Computed values

compound	space group	system	functional	density of states N(E) averaged over approximately EF ± 0.4 eV [states/eV per atom]
SrPtAl6	P4/mmm	neutral vacant platinum site, 32-site supercell	PBEsol	0.308